{"formula": "UFrO3F", "sg": "Imma, orthorhombic", "xc": "r²SCAN+D4", "density [g/cm³]": 6.39}
{"formula": "RhRe", "sg": "Pnma, orthorhombic", "xc": "r²SCAN", "density [g/cm³]": 17.11, "energy above competing phases [meV/atom]": 9, "cohesive energy [eV/atom]": 6.60, "states at Fermi level [per eV per atom]": 0.57}
{"formula": "Ti2CBr2", "sg": "R-3m, rhombohedral", "xc": "r²SCAN+rVV10", "density [g/cm³]": 5.16, "energy above competing phases [meV/atom]": -33, "cohesive energy [eV/atom]": 5.38, "states at Fermi level [per eV per atom]": 0.24}
{"formula": "La3Si2", "sg": "R-3, rhombohedral", "experiment": "La3Si2 (P4/mbm): density = 5.633 g/cm³ (X-ray)", "xc": "r²SCAN", "density [g/cm³]": 5.28, "energy above competing phases [meV/atom]": 53, "cohesive energy [eV/atom]": 4.89, "states at Fermi level [per eV per atom]": 0.67}
{"formula": "Tc3P", "sg": "C2/m", "xc": "r²SCAN", "density [g/cm³]": 10.16, "cohesive energy [eV/atom]": 5.89, "states at Fermi level [per eV per atom]": 0.59}
{"formula": "Tb4Gd3CaN8", "sg": "R-3m, rhombohedral", "xc": "r²SCAN", "density [g/cm³]": 8.65, "energy above competing phases [meV/atom]": 32, "states at Fermi level [per eV per atom]": 0.28}
{"formula": "MnGe", "sg": "P213, cubic", "xc": "r²SCAN", "density [g/cm³]": 7.37, "energy above competing phases [meV/atom]": 88, "cohesive energy [eV/atom]": 3.62, "states at Fermi level [per eV per atom]": 0.42}
{"formula": "Cs5Ge3", "sg": "C2, monoclinic", "xc": "r²SCAN", "density [g/cm³]": 3.04, "energy above competing phases [meV/atom]": 23, "cohesive energy [eV/atom]": 2.10, "states at Fermi level [per eV per atom]": 0.26}
{"formula": "Ti3B4", "sg": "Immm, orthorhombic", "experiment": "density = 4.56 g/cm³ (orthorhombic, theoretical (X-ray) density)", "xc": "GGA-PBEsol", "density [g/cm³]": 4.66, "energy above competing phases [meV/atom]": -3, "states at Fermi level [per eV per atom]": 0.32}
{"formula": "NaTa11B4Bi2", "sg": "Pmmm", "xc": "r²SCAN", "density [g/cm³]": 13.85, "cohesive energy [eV/atom]": 6.94, "states at Fermi level [per eV per atom]": 0.394}
{"formula": "Ti4GaN3", "sg": "P63/mmc, hexagonal", "xc": "r²SCAN", "density [g/cm³]": 5.64, "energy above competing phases [meV/atom]": -19, "cohesive energy [eV/atom]": 6.15, "states at Fermi level [per eV per atom]": 0.17}
{"formula": "Hf3AlLaSr5Ge2O18", "sg": "C2, monoclinic", "xc": "r²SCAN", "density [g/cm³]": 7.09, "energy above competing phases [meV/atom]": 21, "cohesive energy [eV/atom]": 6.40}
{"formula": "MnF2", "sg": "P-3m1", "experiment": "MnF2 (P42/mnm): density = 3.98 g/cm³ (given as specific gravity), cohesive energy = 294 kcal/mol (total bonding energy per mole of formula units)", "xc": "r²SCAN+rVV10", "density [g/cm³]": 4.00, "energy above competing phases [meV/atom]": 110, "cohesive energy [eV/atom]": 4.53}
{"formula": "L12 Co3Nb", "sg": "Pm-3m, cubic", "xc": "r²SCAN", "density [g/cm³]": 9.43, "cohesive energy [eV/atom]": 5.16, "states at Fermi level [per eV per atom]": 0.672}
{"formula": "YCaSbTe", "sg": "P4/mmm, tetragonal", "xc": "r²SCAN", "density [g/cm³]": 5.07, "energy above competing phases [meV/atom]": 55, "cohesive energy [eV/atom]": 4.36, "states at Fermi level [per eV per atom]": 0.01}
{"formula": "Zn12Mg4AcNaN12", "sg": "R3, rhombohedral", "xc": "r²SCANh", "density [g/cm³]": 6.08, "energy above competing phases [meV/atom]": 48}